DFT results

With PET-OMat-S (machine-learned potential), we obtain for monoclinic KNaPuCl6 (Cm, monoclinic) (remark: doubtful: the cell and its end members may not have kept one structure) a mixing energy relative to K2PuCl6 and Na2PuCl6 in the C2/m structure of 9.992 meV atom⁻¹.